{"formula": "Sn5S2SeTe2", "sg": "I4mm, tetragonal", "xc": "DFT-PBEsol", "remark": "doubtful: the gap is so narrow that the bands may be crossed or inverted", "computed min. direct gap [eV]": 0.253}
{"formula": "NaCdF3", "sg": "Pm-3m, cubic", "xc": "GW (G0W0@r²SCAN)", "absorption edge at α = 10 μm⁻¹ [eV]": 8.091, "power reflection coefficient at 589 nm [%]": 2.144, "optical constant n at 589 nm": 1.343, "absorption index k at 589 nm": 0.000, "optical constant n at 193 nm": 1.440, "absorption index k at 193 nm": 0.000}
{"formula": "LiRuPb2O6", "sg": "R3, rhombohedral", "xc": "MACE-MPA-0 (machine-learned potential)", "remark": "doubtful: it relaxed to a cell whose proportions differ from the given one's by over 8%", "V/N [A^3/atom]": 14.1}
{"formula": "CoNi5", "sg": "C2/m, monoclinic", "case": "(001)-plane biaxial strain: -1%", "xc": "PBEsol+DMFT", "largest screened d-shell local moment in the paramagnetic phase [μB]": 1.243, "max. d-shell μ_inst [μB]": 1.737, "effective mass enhancement": 2.437}
{"formula": "Nb3TiC2Ge2", "sg": "P3m1, trigonal", "xc": "DFT-r2SCAN", "heat of formation [eV atom⁻¹]": -0.69}
{"formula": "HfTi2Ga4", "sg": "Immm, orthorhombic", "xc": "DFT-r2SCAN", "largest Hf–ligand distance in the first coordination shell [angstrom]": 3.179}
{"formula": "BeHg4Se3S2", "sg": "Imm2", "case": "at 2 GPa", "xc": "DFT-r2SCAN", "largest S–ligand distance in the first coordination shell [angstrom]": 2.539, "volumetric change [%]": -3.160}
{"formula": "MoP2", "sg": "Cmc2_1, orthorhombic", "case": "[100] axis strained uniaxially by +1.5%", "xc": "r²SCAN+D3(BJ)", "density of states N(E) averaged over approximately EF ± 0.2 eV [states/eV per atom]": 0.167, "energy relative to the unstrained structure [meV per atom]": 2.950, "σ (uniaxial, tension positive) [GPa]": 4.209}
{"formula": "In2Ga3P4Sb", "sg": "Cm, monoclinic", "case": "uniaxial [010] strain of +2.4%, laterally clamped", "xc": "DFT-PBEsol", "average electron effective mass [m_0]": 0.05}
{"formula": "Cu3NbSeTe3", "sg": "R3m, rhombohedral", "xc": "vdW-DF3-opt2", "computed min. direct gap [eV]": 1.405}
{"formula": "Mg2Cu4SiGeS6Se2", "sg": "Cm, monoclinic", "case": "under 5 GPa", "xc": "DFT-r2SCAN", "largest Mg–ligand distance in the first coordination shell [angstrom]": 2.529, "volumetric change [%]": -5.622}
{"formula": "S2As2O9", "sg": "P2_1/c, monoclinic", "xc": "r²SCAN+D3(BJ)+SOC", "average electron effective mass [m_0]": 1.59}
{"formula": "double perovskite Cs2NaSmCl6", "case": "under 4 GPa", "xc": "r²SCAN-L", "density of states N(E) averaged over approximately EF ± 0.2 eV [states/eV per atom]": 0.850, "spin polarization near the Fermi level [%]": 100, "largest local magnetic moment (spin contribution) [μB]": 4.997}
{"formula": "CdMgSeTe", "sg": "R3m, rhombohedral", "xc": "DFT (LDA)", "remark": "without LO-TO splitting", "highest phonon wavenumber at q = 0 (without LO–TO splitting) [cm-1]": 269}
{"formula": "Ti2SiGe", "sg": "C2/m, monoclinic", "xc": "DFT (LDA)", "remark": "doubtful: it includes the strain energy of another functional's geometry", "heat of formation [eV atom⁻¹]": -0.57}
{"formula": "Y2AsSb", "sg": "P-6m2, hexagonal", "xc": "PET-MAD-S 1.6 (machine-learned potential)", "heat of formation [eV atom⁻¹]": -1.54}
{"formula": "C6H12N2S4Sn", "sg": "C2/c", "xc": "HISS+SOC", "computed bandgap [eV]": 4.05}
{"formula": "PtCo3Ni", "sg": "R3m, rhombohedral", "xc": "DFT-PBEsol", "V/N [A^3/atom]": 11.7}
{"formula": "HfTaSnSe6", "sg": "P3m1", "xc": "HSE06+D3(BJ)", "remark": "doubtful: it includes the strain energy of another functional's geometry", "heat of formation [eV atom⁻¹]": -0.91}
{"formula": "Ba2Cd4InSi3", "sg": "P-4m2, tetragonal", "xc": "DFT-r2SCAN", "V/N [A^3/atom]": 25.3}
{"formula": "SrAg2SiO3Se", "sg": "P1, triclinic", "xc": "HSE12", "computed min. direct gap [eV]": 2.537, "directionally averaged hole effective mass (harmonic mean) [m_0]": 0.876}
{"formula": "VMnCoNi", "sg": "Pmmm, orthorhombic", "xc": "DFT-r2SCAN", "remark": "doubtful: it relaxed to a cell whose proportions differ from the given one's by over 8%", "heat of formation [eV atom⁻¹]": -0.19}
{"formula": "Li7Ag2", "sg": "P-31m", "xc": "DFT-PBEsol", "remark": "without LO-TO splitting", "highest phonon wavenumber at q = 0 (without LO–TO splitting) [cm-1]": 382}
{"formula": "GaSbO4", "sg": "C2/m", "xc": "DFT-r2SCAN", "V/N [A^3/atom]": 12.4}
{"formula": "In2Al2Ga2Te5Se", "sg": "Cm, monoclinic", "case": "uniaxial [010] strain of +4.5%, laterally clamped", "xc": "rev-vdW-DF2", "energy relative to the unstrained structure [meV per atom]": 11.51, "σ (uniaxial, tension positive) [GPa]": 2.574}
{"formula": "B20 CoGe", "sg": "P2_13, cubic", "case": "-3.6% equibiaxial strain in (001), other strain components zero", "xc": "DFT-r2SCAN", "mean distance to the closest neighbouring atom [angstrom]": 2.316, "d_min(Ge–first shell) [angstrom]": 2.316, "largest Ge–ligand distance in the first coordination shell [angstrom]": 2.796}
{"formula": "Al6Si5", "sg": "R-3c, rhombohedral", "xc": "TPSS", "V/N [A^3/atom]": 19.2}
{"formula": "NpI3", "sg": "P6_3/m, hexagonal", "xc": "MS0", "V/N [A^3/atom]": 38.7}
{"formula": "Hf3SSe5", "sg": "P31m, trigonal", "xc": "r²SCAN+D3(BJ)", "elastic stiffness constant C13 [GPa]": 7.97, "elastic stiffness constant C33 [GPa]": 35.88, "elastic stiffness constant C44 [GPa]": 10.46, "Voigt-Reuss-Hill Poisson ratio ν_VRH": 0.214}
{"formula": "C5RuSe5", "sg": "C2/c, monoclinic", "case": "under 2 GPa", "xc": "BEEF-vdW", "average electron effective mass [m_0]": 4.79}
{"formula": "Fe2WCSn", "sg": "P4/mmm", "case": "-1% biaxial strain in the (001) plane", "xc": "mBEEF", "density of states N(E) averaged over approximately EF ± 0.2 eV [states/eV per atom]": 0.549, "spin polarization near the Fermi level [%]": -59.38, "largest local magnetic moment (spin contribution) [μB]": 2.110}
{"formula": "MoNi7", "sg": "Fm-3m, cubic", "xc": "MACE-MPA-0 (machine-learned potential)", "B0 [GPa]": 221}